DFT results

RPBE//rev-vdW-DF2 gives the dissociation of adsorbed CHCHO into adsorbed C2H2 and O on Rh(211) an activation barrier relative to the adsorbed reactant of 1.05 eV.
r2SCAN+rVV10 predicts that a single adatom of Cu on the Ru(0001) substrate capped with one pseudomorphic Al layer (remark: not checked against measurements; the added element's arrangement is assumed) has a surface migration energy by the hopping mechanism, easiest direction of 0.081 eV.